Calculations on an N atom (in C6H17HfN3; bonded to 2 C and Hf; one of 2 alike) of reacted Hf(NMe2)4 (split into C6H17HfN3 (on N and Si), H (on N) and C2H6N (on Si)) on clean (10-10) surface of β-Si3N4 (at a coverage of 0.76/nm²) with r2SCAN on r2SCAN+rVV10 geometries (remark: other products may be lower) yield a ground-state q_Bader(N) of -1.29 e, a Bader charge on N in the core-hole state, including the charge of the hole of -1.21 e, a Bader electrons gained by the adsorbate upon core-hole creation (overestimates the charge transfer) of 0.30 and a CLS_max − CLS_min for N 1s over like atoms (initial state) of 0.27 eV.